Calculated properties

[r2SCAN meta-GGA] MgBe2H6 (C2/c, monoclinic): net magnetic moment μ = 0.00 Bohr magnetons per atom